Simulation summary

| Compound | Symmetry | System | Method | Result |
|---|---|---|---|---|
| In3GaO6 | R-3 | at 600 K | r2SCAN | median free path (heat carriers) 46 nm; median speed (heat carriers) 3.1 km/s; median lifetime (heat carriers) 12 ps |
| AgCdCuSe₄Si | I4̄ | - | r2SCAN | Frohlich mass (hole) 0.62 m_e; Frohlich mass (electron) 0.11 m_e |